{"formula": "trigonal Zn4S2SeTe", "sg": "P3m1", "xc": "DFT (r2SCAN)", "ΔH_f [eV per atom]": -0.79}
{"formula": "rhombohedral Ir2Ti3Zr3", "sg": "R32", "xc": "DFT (PBEsol)", "ΔH_f [eV per atom]": -0.49}
{"formula": "Ba2Sc3GaO8", "sg": "P3", "xc": "DFT (r2SCAN)", "ΔH_f [eV per atom]": -3.15}
{"formula": "tetragonal Cd3Pb3S2Te4", "sg": "P4mm", "xc": "PET-OMat-S (machine-learned potential)", "ΔH_f [eV per atom]": -0.34}
{"formula": "tetragonal AgAuY", "sg": "I4mm", "xc": "OFR2", "remark": "doubtful: it includes the strain energy of another functional's geometry", "ΔH_f [eV per atom]": -0.64}
{"formula": "monoclinic CdSbP", "sg": "C2", "xc": "DFT (PBEsol)", "ΔH_f [eV per atom]": 0.00}
{"formula": "tetragonal MnPt4Fe5", "sg": "P4/mmm", "xc": "PET-OMat-S (machine-learned potential)", "ΔH_f [eV per atom]": -0.15}
{"formula": "rhombohedral Hg3PbSTe3", "sg": "R3m", "xc": "DFT (PBEsol)", "ΔH_f [eV per atom]": -0.09}